Computed values

Formula & Space group & System & Theory & Result \\
\hline
NaSrGaH$_{6}$ (sodium strontium gallium hydride) & F$\bar{4}$3m & - & r2SCAN+rVV10 & V/N 15.0 Å³/atom \\
Heusler LuPt$_{2}$In & - & - & DFT (PBEsol) & E$_{f}$ -0.91 eV atom⁻¹ \\
GeO$_{2}$ & P$\bar{3}$1m & - & derived from r2SCAN and from harmonic phonons (PBEsol) & C$_{V}$ per unit volume at 298 K from PBEsol harmonic phonons 3.17 MJ/(m³·K) \\
LiSnN (lithium tin nitride) & P6$_{3}$mc & - & r2SCAN+rVV10 & E$_{f}$ -0.30 eV atom⁻¹ \\
Li2SnSiS4 & Cm & - & r2SCAN+rVV10 & calculated bandgap 2.40 eV \\
Rb$_{4}$WRe$_{2}$O$_{12}$ (rubidium tungsten rhenium oxide) & C2 & - & r2SCAN meta-GGA & ρ 4.57 g/cm3; decomposition energy (negative if stable) 36 meV atom⁻¹; E$_{coh}$ 5.29 eV atom⁻¹ \\
V2Ga4Ge & P4/mbm & - & r2SCAN+rVV10 & V/N 15.2 Å³/atom \\
Ti$_{5}$ON$_{4}$ & Immm & - & r2SCAN meta-GGA & V/N 9.5 Å³/atom \\
Li3 Rb1 Se4 Ti1 & P-43m & temperature: 600, doping: 21 & r2SCAN meta-GGA & electron conductivity effective mass at n = 10²¹ cm⁻³ and 600 K 3.71 m0; complexity factor N$_{v}$*K* for n-type doping of 10²¹ carriers/cm³ at 600 K 1.0; doping-optimised n-type power factor along the most favourable axis at 600 K for a 10 fs scattering time 21.7 μW/(cm K²); hole conductivity effective mass at p = 10²¹ cm⁻³ and 600 K 3.03 m0; Fermi surface complexity factor at a hole concentration of 10²¹ cm⁻³ and 600 K 1.3; doping-optimized p-type power factor along the most favorable axis at 600 K for a 10 fs scattering time 26.4 μW/(cm K²) \\
CaPbTi$_{2}$O$_{6}$ (calcium lead titanium oxide) & Amm2 & - & r2SCAN meta-GGA & calculated direct band gap 2.74 eV \\
Zn$_{2}$GeSe$_{2}$S$_{2}$ & Fmm2 & - & r2SCAN meta-GGA & V/N 22.9 Å³/atom \\
RaTeI & C2/m & - & r2SCAN+rVV10 with independent particles and HSE06's gap & high-frequency dielectric constant ε$_{∞}$ in the independent-particle approximation 7.17; spread in the absorption edge across light polarizations 1.36 eV; theoretical maximum solar cell efficiency for a film 500 nm thick 28.7 %; optical absorption coefficient α at 589 nm 46.65 per μm \\